{"compound": "beta-gallium oxide", "space_group": "No. 12", "system": "Be_Ga-S_O pair, net charge +3, O and Ga sites with O–Ga bond lengths of 1.87–2.07 Å (×4) and 1.94–2.07 Å (×6) respectively", "method": "r2SCAN meta-GGA", "average net Bader charge of 2 gallium atoms at a distance of 3.2 Å from the defect centre [e]": 1.98, "Bader charge on a single O atom at 3.6 Å from the defect centre [e]": -1.28, "average net Bader charge of 2 gallium atoms at a distance of 3.8 Å from the defect centre [e]": 1.90, "Bader charge on a single O atom at 3.8 Å from the defect centre [e]": -1.29, "Bader charge on a single O atom at 3.9 Å from the defect centre [e]": -1.31}
{"compound": "pristine GaN (10-10) facet", "system": "surface Ga atom (bonded to 3 N, and to O of the adsorbate; 0.1 Å below the adsorbate-free surface's top heavy atom) beside intact adsorbed hexafluoroacetylacetone (enol), θ = 1.01 nm⁻²", "method": "r2SCAN on r2SCAN+rVV10 geometries", "remark": "at best metastable, as a reacted form is lower", "ground-state partial charge on Ga from Bader analysis [e]": 1.68, "Ga Bader charge (core-hole state, incl. hole charge) [e]": 2.01}
{"compound": "an extra Ga atom in amorphous SiO2 with one OH group to six Si", "system": "charge 0, mean over cells' lowest sites", "method": "r2SCAN meta-GGA", "remark": "the glass is a bond-switching model", "Bader charge of Ga [e]": 1.10, "net spin moment [μB]": 1}
{"compound": "hydroxylated m-HfO2(-111) with terminal and bridging OH coverages of 2.3 and 2.3 nm⁻²", "system": "Ga atom (in C4H12GaN2; bonded to 2 N, and to 2 O of the surface) of the adsorbed product of the step O-H* + Ga(NMe2)3 → O-Ga(NMe2)2* + HNMe2, θ = 0.76 nm⁻²", "method": "r2SCAN on r2SCAN+rVV10 geometries", "remark": "the product may have lower forms", "ground-state partial charge on Ga from Bader analysis [e]": 1.69, "Ga Bader charge (core-hole state, incl. hole charge) [e]": 2.01, "gain in QTAIM electron population of the adsorbate due to the core hole (exaggerates the charge transfer)": 0.32}
{"compound": "gallium phosphide (GaP)", "system": "point defect Li_Ga, charge -2, atom: Ga with 4 P at 2.31 to 2.38 Å, 3.8 Å from the defect", "method": "r2SCAN meta-GGA", "ground-state q_Bader(Ga) [e]": 0.79, "change in Ga Bader charge relative to the perfect crystal [e]": -0.01}
{"compound": "bare In0.5Ga0.5As(110)", "system": "surface Ga atom (bonded to 3 As, and to S of the adsorbate; 0.6 Å below the adsorbate-free surface's top heavy atom) beside intact adsorbed H2S, coverage 0.69 per nm²", "method": "r2SCAN on r2SCAN+rVV10 geometries", "remark": "the alloy is an ordered stand-in", "ground-state partial charge on Ga from Bader analysis [e]": 0.74, "Ga Bader charge (core-hole state, incl. hole charge) [e]": 0.67}